{"formula": "bare Rh(111)", "case": "surface Rh atom (bonded to 9 Rh, and to 2 C of the adsorbate; 0.2 Å above the adsorbate-free surface's top heavy atom; one of 2 alike) beside intact adsorbed thiophene, coverage 1.01 per nm²", "xc": "PBEsol ΔSCF on r2SCAN+rVV10 geometries", "remark": "its lab check passed, but had no case like this; at best metastable, as a reacted form is lower", "Rh 3d5/2 core-electron binding energy (CEBE) from E_F on a scale anchored to one measured line [eV]": 307.22, "Rh 3d5/2 binding energy shift relative to the substrate peak [eV]": 0.01}
{"formula": "dissociative ionization of gaseous TaCl by electron impact to give Ta + Cl⁺ + 2 e⁻", "xc": "B2GP-PLYP-D3(BJ)//ωB97X-D3(BJ)", "remark": "not checked against measurements; a ground state's spin is unsure; spin-contaminated; an atom's spin-orbit lowering may be too small", "thermochemical threshold at 0 K [eV]": 17.14}
{"formula": "Zn/Zr co-substituted AlN in the layered hexagonal phase, kept flat, with cation-site fractions of 25% and 25%, respectively", "case": "stress-free, one quasi-random Al24Zn12Zr12N48 cell", "xc": "r2SCAN+rVV10", "effective coordination of Al atoms": 4.3, "mean bond distance of Al to its bonded neighbours [Å]": 1.958, "effective coordination of Zn atoms": 4.1, "mean bond distance of Zn to its bonded neighbours [Å]": 2.079, "effective coordination of Zr atoms": 4.6, "mean bond distance of Zr to its bonded neighbours [Å]": 2.107}
{"formula": "F⁺ fragment ion production via e⁻ + SiHF₂I → SiHFI + F⁺ + 2e⁻ in the gas phase", "xc": "PBE0-D3(BJ)//ωB97X-D3(BJ)", "remark": "not checked against measurements", "thermochemical threshold at 0 K [eV]": 23.82}